Simulation summary

Q: What does r²SCAN give for CuAuO2 [C2/m]?
A: The unscreened Drude plasma energy is 2.97 eV, the lowest unscreened intraband plasma energy over electric-field directions is 1.14 eV, the first (lowest) plasmon energy is 7.50 eV, the negative of the ratio of the real to the imaginary part of the permittivity at 633 nm is 0.04, the solar absorptance α_s (opaque) is 58 % and the visible light transmittance of a 10 nm film is 51 %.

Task: estimate the r²SCAN result for Y₅ScIr₆ [Cmmm].
Answer: unscreened Drude plasma energy 5.16 eV, lowest unscreened intraband plasma energy over electric-field directions 4.55 eV, first (lowest) plasmon energy 11.19 eV, negative of the ratio of the real to the imaginary part of the permittivity at 633 nm 0.91, solar absorptance α_s (opaque) 36 % and visible light transmittance of a 10 nm film 47 %

Task: estimate the r²SCAN result for Sc₅ZrZn₄ [P4/mmm].
Answer: unscreened Drude plasma energy 3.35 eV, lowest unscreened intraband plasma energy over electric-field directions 2.03 eV, first (lowest) plasmon energy 13.74 eV, solar absorptance α_s (opaque) 46 %, visible light transmittance of a 10 nm film 29 % and spectral extent of optical hyperbolicity 0.00 eV

Q: What does r²SCAN give for MgTiRhIn [P4mm]?
A: The unscreened Drude plasma energy is 2.18 eV, the lowest unscreened intraband plasma energy over electric-field directions is 2.05 eV, the first (lowest) plasmon energy is 11.71 eV, the solar absorptance α_s (opaque) is 43 %, the visible light transmittance of a 10 nm film is 20 % and the spectral extent of optical hyperbolicity is 0.00 eV.

Task: estimate the r²SCAN result for Bi6VO12 [R-3].
Answer: unscreened Drude plasma energy 1.61 eV, lowest unscreened intraband plasma energy over electric-field directions 0.94 eV, first (lowest) plasmon energy 10.60 eV, solar absorptance α_s (opaque) 75 %, visible light transmittance of a 10 nm film 50 % and spectral extent of optical hyperbolicity 0.14 eV

Q: What does r²SCAN give for LaMgIr₂Ga₂ [P3̄m1]?
A: The unscreened Drude plasma energy is 4.78 eV, the lowest unscreened intraband plasma energy over electric-field directions is 2.83 eV, the first (lowest) plasmon energy is 14.06 eV, the negative of the ratio of the real to the imaginary part of the permittivity at 633 nm is 0.03, the solar absorptance α_s (opaque) is 39 % and the visible light transmittance of a 10 nm film is 22 %.

Q: What does r²SCAN give for PaPdCu₄ [F4̄3m]?
A: The unscreened Drude plasma energy is 3.12 eV, the first (lowest) plasmon energy is 10.76 eV, the solar absorptance α_s (opaque) is 49 %, the visible light transmittance of a 10 nm film is 22 % and the ⟨ε_2^inter⟩ (800–2500 nm) is 27.

Q: What does r²SCAN give for VMo2Cr [P4/mmm]?
A: The unscreened Drude plasma energy is 6.83 eV, the first (lowest) plasmon energy is 11.16 eV, the solar absorptance α_s (opaque) is 34 %, the visible light transmittance of a 10 nm film is 12 %, the spectral extent of optical hyperbolicity is 0.00 eV and the ⟨ε_2^inter⟩ (800–2500 nm) is 40.

Q: What does r²SCAN give for CaRu2Al2B [P4/mmm]?
A: The unscreened Drude plasma energy is 4.06 eV, the first (lowest) plasmon energy is 16.56 eV, the solar absorptance α_s (opaque) is 53 %, the visible light transmittance of a 10 nm film is 43 %, the spectral extent of optical hyperbolicity is 0.00 eV and the ⟨ε_2^inter⟩ (800–2500 nm) is 19.

Q: What does r²SCAN give for YZrIr₂Ga₄ [Amm2]?
A: The unscreened Drude plasma energy is 4.03 eV, the lowest unscreened intraband plasma energy over electric-field directions is 3.10 eV, the first (lowest) plasmon energy is 16.96 eV, the solar absorptance α_s (opaque) is 44 %, the visible light transmittance of a 10 nm film is 27 % and the spectral extent of optical hyperbolicity is 0.00 eV.

Q: What does r²SCAN give for Sr₂Zn₂In₃ [Cmcm]?
A: The unscreened Drude plasma energy is 3.28 eV, the lowest unscreened intraband plasma energy over electric-field directions is 2.70 eV, the first (lowest) plasmon energy is 10.81 eV, the negative of the ratio of the real to the imaginary part of the permittivity at 633 nm is 0.11, the solar absorptance α_s (opaque) is 40 % and the visible light transmittance of a 10 nm film is 20 %.

Task: estimate the r²SCAN result for Cu5Au6Ga [Immm].
Answer: unscreened Drude plasma energy 7.93 eV, negative of the ratio of the real to the imaginary part of the permittivity at 633 nm 2.3, solar absorptance α_s (opaque) 20 %, visible light transmittance of a 10 nm film 47 %, spectral extent of optical hyperbolicity 0.00 eV and ⟨ε_2^inter⟩ (800–2500 nm) 20

Q: What does r²SCAN give for LaSn5 [Immm]?
A: The unscreened Drude plasma energy is 5.51 eV, the lowest unscreened intraband plasma energy over electric-field directions is 4.19 eV, the first (lowest) plasmon energy is 13.08 eV, the negative of the ratio of the real to the imaginary part of the permittivity at 633 nm is 0.61, the solar absorptance α_s (opaque) is 29 % and the visible light transmittance of a 10 nm film is 17 %.

Q: What does r²SCAN give for Ti₄ZnC₂Sb [P6̄m2]?
A: The unscreened Drude plasma energy is 3.68 eV, the lowest unscreened intraband plasma energy over electric-field directions is 1.76 eV, the first (lowest) plasmon energy is 15.89 eV, the negative of the ratio of the real to the imaginary part of the permittivity at 633 nm is 0.36, the solar absorptance α_s (opaque) is 42 % and the visible light transmittance of a 10 nm film is 33 %.

Task: estimate the r²SCAN result for CaAu₃Ge₂ [C2/m].
Answer: unscreened Drude plasma energy 4.43 eV, lowest unscreened intraband plasma energy over electric-field directions 3.53 eV, first (lowest) plasmon energy 12.47 eV, negative of the ratio of the real to the imaginary part of the permittivity at 633 nm 0.11, solar absorptance α_s (opaque) 38 % and visible light transmittance of a 10 nm film 20 %

Q: What does r²SCAN give for Sr₃Ni₄Ga₂ [C2/m]?
A: The unscreened Drude plasma energy is 3.48 eV, the lowest unscreened intraband plasma energy over electric-field directions is 1.71 eV, the first (lowest) plasmon energy is 11.43 eV, the negative of the ratio of the real to the imaginary part of the permittivity at 633 nm is 0.29, the solar absorptance α_s (opaque) is 41 % and the visible light transmittance of a 10 nm film is 36 %.

Q: What does r²SCAN give for TaMnCoRu [F4̄3m]?
A: The unscreened Drude plasma energy is 2.71 eV, the first (lowest) plasmon energy is 16.10 eV, the solar absorptance α_s (opaque) is 46 %, the visible light transmittance of a 10 nm film is 15 % and the ⟨ε_2^inter⟩ (800–2500 nm) is 31.

Task: estimate the r²SCAN result for ZrVSn [I4/mmm].
Answer: unscreened Drude plasma energy 3.04 eV, lowest unscreened intraband plasma energy over electric-field directions 1.50 eV, first (lowest) plasmon energy 16.09 eV, solar absorptance α_s (opaque) 48 %, visible light transmittance of a 10 nm film 23 % and spectral extent of optical hyperbolicity 0.00 eV

Task: estimate the r²SCAN result for IrPt₅Zn₆ [P2/m].
Answer: unscreened Drude plasma energy 6.76 eV, lowest unscreened intraband plasma energy over electric-field directions 6.09 eV, first (lowest) plasmon energy 16.83 eV, negative of the ratio of the real to the imaginary part of the permittivity at 633 nm 0.40, solar absorptance α_s (opaque) 34 % and visible light transmittance of a 10 nm film 30 %

Task: estimate the r²SCAN result for Zr₄AuC₂Bi [P6̄m2].
Answer: unscreened Drude plasma energy 3.68 eV, lowest unscreened intraband plasma energy over electric-field directions 2.59 eV, first (lowest) plasmon energy 15.48 eV, negative of the ratio of the real to the imaginary part of the permittivity at 633 nm 0.01, solar absorptance α_s (opaque) 43 % and visible light transmittance of a 10 nm film 31 %

Task: estimate the r²SCAN result for Pr₂CBr [P6₃/mmc].
Answer: unscreened Drude plasma energy 3.35 eV, lowest unscreened intraband plasma energy over electric-field directions 0.49 eV, first (lowest) plasmon energy 10.02 eV, interband absorption edge 0.92 eV, solar absorptance α_s (opaque) 65 % and visible light transmittance of a 10 nm film 52 %

Task: estimate the r²SCAN result for Sn₂TaNbS₄ [P6̄m2].
Answer: unscreened Drude plasma energy 4.21 eV, lowest unscreened intraband plasma energy over electric-field directions 1.23 eV, first (lowest) plasmon energy 20.29 eV, solar absorptance α_s (opaque) 49 %, visible light transmittance of a 10 nm film 46 % and spectral extent of optical hyperbolicity 0.56 eV

Task: estimate the r²SCAN result for Ra2CaReO6 [Fm-3m].
Answer: unscreened Drude plasma energy 1.29 eV, first (lowest) plasmon energy 0.93 eV, width of the transparency window above the plasmon 2.23 eV, solar absorptance α_s (opaque) 81 %, visible light transmittance of a 10 nm film 95 % and ⟨ε_2^inter⟩ (800–2500 nm) 0.24

Task: estimate the r²SCAN result for YSc3Pd2 [Pmc21].
Answer: unscreened Drude plasma energy 2.02 eV, lowest unscreened intraband plasma energy over electric-field directions 1.56 eV, first (lowest) plasmon energy 12.30 eV, negative of the ratio of the real to the imaginary part of the permittivity at 633 nm 0.20, solar absorptance α_s (opaque) 47 % and visible light transmittance of a 10 nm film 34 %